Computed values

## gallium selenide (GaSe₂) (P1̄), freestanding sheet, 4-layer stack
HSE06+D3 results
valence band maximum below the vacuum level: 5.25 eV